[r2SCAN+rVV10] S3 Zn2 [Pmn2_1]: net magnetic moment = 0.00 μB per atom
[r2SCAN+rVV10] Ag5AlS4 [Ama2]: net magnetic moment = 0.00 μB per atom
[r2SCAN+rVV10] Ge5 Te3 [P2_1/m]: net magnetic moment = 0.00 μB per atom
[r2SCAN+rVV10] K2SiAs2 [Ibam]: net magnetic moment = 0.00 μB per atom
[r2SCAN+rVV10] WFe3Ge4 [R3]: net magnetic moment = 0.86 μB per atom
[r2SCAN+U] Mo2 O3 [P6_322]: net magnetic moment = 0.00 μB per atom
[r2SCAN] YFe2Co2Cu [Amm2]: net magnetic moment = 1.38 μB per atom
[r2SCAN] Al3TiO6 [P2/c]: net magnetic moment = 0.00 μB per atom